First-principles data

r2SCAN+rVV10 run on SrPbSiS4 (P21/m) finished: b-axis electron effective mass = 0.51 m_e, electron effective mass m_e* at 7° to [101] = 1.1 m_e, m_e* (20° from [100]) = 2.2 m_e
DFT-HSE06 run on silver lead aluminum fluoride Ag2PbAlF8 (No. 2) finished: calculated E_g (direct) = 0.80 eV, calculated fundamental gap including spin–orbit effects = 0.70 eV
r2SCAN+rVV10 run on Ga2TeSe2 (No. 9) finished: bandgap pressure coefficient α_P = 61.6 meV/GPa, calculated change in band gap per unit volumetric strain = -2.03 eV, calculated hydrostatic deformation potential of the lowest direct gap (dE/d ln V) = -2.03 eV, bulk modulus = 33.0 GPa
r2SCAN+U run on ZnNiAs2O7 (No. 14) finished: EFG V_zz (Zn) = -2.84 ×10²¹ V/m², electric field gradient asymmetry η at the zinc nucleus = 0.76, Zn NQCC (absolute value) = 8.39 MHz, max. NQR freq. (Zn) = 2.31 MHz, EFG V_zz (Ni) = 6.68 ×10²¹ V/m², electric field gradient asymmetry η at the nickel nucleus = 0.28
DFT-r2SCAN run on Zr-Cu-Zn compound Zr2Cu3Zn9 (No. 63) finished: Zr 4d orbital occupancy per atom = 3.8, E_F-referenced center of mass of the occupied Zr 4d partial DOS = -1.89 eV, Cu 3d orbital occupancy per atom = 9.8, E_F-referenced center of mass of the occupied Cu 3d partial DOS = -3.40 eV, Zn 3d orbital occupancy per atom = 10, E_F-referenced center of mass of the occupied Zn 3d partial DOS = -7.53 eV
DFT-r2SCAN run on Mg-Pd compound Mg5Pd (No. 65) finished: ε″ (interband, 0.5 eV) = 42, ε″ (interband, 0.75 eV) = 20, ε″ (interband, 1 eV) = 15, ε″ (interband, 1.25 eV) = 29, ε″ (interband, 1.5 eV) = 33, ε″ (interband, 2 eV) = 26
DFT-HSE06 run on gadolinium thorium telluride GdThTe4 (No. 44) finished: calculated band gap = 0.00 eV
DFT-HSE06 run on TbBiCl6 (C2) (remark: 4f levels left out) finished: calculated E_g (direct) = 5.10 eV
DFT-r2SCAN run on hafnium niobium nitride Hf2NbN3 (No. 12) finished: bandwidth of hyperbolic dispersion = 0.00 eV, interband ε_2 averaged over 800–2500 nm = 38
DFT-r2SCAN run on HfZr2TiN4 (P2/m) finished: real part of the dielectric function at 633 nm = -13, imaginary part of the relative permittivity at 633 nm = 3.0
DFT-r2SCAN run on calcium rhodium phosphide Ca2RhP (No. 38) finished: Rh 4d orbital occupancy per atom = 8.8, E_F-referenced center of mass of the occupied Rh 4d partial DOS = -2.28 eV, P 3p orbital occupancy per atom = 4.4, E_F-referenced center of mass of the occupied P 3p partial DOS = -3.37 eV
DFT-r2SCAN run on Y-Pd-Pt compound Y3PdPt8 (No. 160) finished: reflectivity for light of wavelength 450 nm = 59 %, reflectivity for light of wavelength 550 nm = 58 %, reflectivity for light of wavelength 633 nm = 58 %, reflectivity for light of wavelength 650 nm = 57 %